compound	space group	functional	result
Cs$_2$K$_2$HgSb$_2$	R-3m	r²SCAN+rVV10	hole effective mass m$_h$* in the (001) plane 1.8 m_e; hole eff. mass (c direction) 1.1 m_e
Mg(IO3)2·4H2O	P21/c	r²SCAN+rVV10	effective mass of holes at 3° to the bc-plane normal 4.8 m_e; effective hole mass parallel to b 13 m_e; m* of holes at 3° from the c-axis 17 m_e
C$_{11}$H$_{14}$Cl$_3$NO$_6$	P2$_1$	r²SCAN+rVV10	effective hole mass parallel to b 35 m_e; m* of holes at 5° from the c-axis 43 m_e
RaCd$_2$Sb$_2$	P-3m1	r²SCAN+rVV10	hole effective mass m$_h$* in the (001) plane 0.26 m_e; hole eff. mass (c direction) 0.54 m_e